DFT results

orthorhombic Sn5Cu2Ca5 (Immm) was studied in r2SCAN, where its ρλ along the worst axis equals 24.8 ×10⁻¹⁶ Ω m².

orthorhombic GaCuTi (Immm) was studied in r2SCAN, where its Ti 3d projected DOS at the Fermi level (states/eV per Ti atom) equals 1.17, its Cu 3d projected DOS at the Fermi level (states/eV per Cu atom) equals 0.15, its Ga 4s projected DOS at the Fermi level (states/eV per Ga atom) equals 0.012 and its Ga 4p projected DOS at the Fermi level (states/eV per Ga atom) equals 0.22.